First-principles data

At the TPSS level, the hafnium zirconium nitride Hf₂ZrN₂ (R3m) shows a density of states within about 0.2 eV of the Fermi level of 0.694 states/eV per atom.
According to optB88-vdW, Mg₂Zn₄S₂TeSe₃ (C2) has a hole mass (harmonic mean over directions) of 0.354 m_e.
According to LDA, CdHOBr (P6₃mc) (under biaxial strain of +3% in the (0001) plane) has a calculated band gap of 1.39 eV.
At the CHGNet 0.3.0+D3(BJ) (machine-learned potential) level, the potassium scandium iron oxide KSc₂FeO₆ (R-3) shows a volume of 13.1 Å³/atom.
According to GGA-PBEsol, GeNi3Si2 (P4mm) has a density of states within about 0.2 eV of the Fermi level of 0.549 states/eV per atom, an elastic constant C11 of 214.5 GPa, an elastic constant C12 of 96.99 GPa, an elastic constant C13 of 135.4 GPa, an elastic constant C33 of 316.5 GPa and an elastic constant C44 of -5.91 GPa.
At the LDA level, BaCa2Bi2 (P-3m1) shows a hole mass (harmonic mean over directions) of 0.335 m_e.
At the r²SCAN level, In4Al3As2Sb5 (R3m) (+1% uniaxial strain along [0001]) shows a volume of 30.9 Å³/atom.
According to optPBE-vdW, the Ti-Nb-Al compound TiNb₂Al₉ (Fmmm) (at a pressure of 7.5 GPa) has a density of states within about 0.4 eV of the Fermi level of 0.279 states/eV per atom.
At the r²SCAN level, Pb₂GeSSe₂ (I4mm) shows an energy of formation of -0.48 eV/atom.
According to r²SCAN, the magnesium aluminum titanium oxide MgAl₂TiO₆ (R3) (uniaxially strained by -3.6% along [0001]) has a calculated smallest direct gap of 3.750 eV.
At the GGA-PBEsol level, the scandium niobium oxide Sc₅Nb₂O₁₂ (C2/m) (biaxially strained by -1.5% in the (100) plane, cell otherwise fixed) (remark: without LO-TO splitting) shows a top optical phonon of 806 cm-1.
According to r²SCAN, the cadmium gallium bismuth telluride CdGa₄Bi₄Te (R3m) (under biaxial strain of -1.5% in the (11-20) plane) (remark: without LO-TO splitting) has a top optical phonon of 199 cm-1.